Simulation summary

Ce5Tl3 (I4/mcm), (101) surface, ending in Ce over Ce
functional: DFT-r2SCAN
E$_{vac}$ − E$_{F}$: 2.78 eV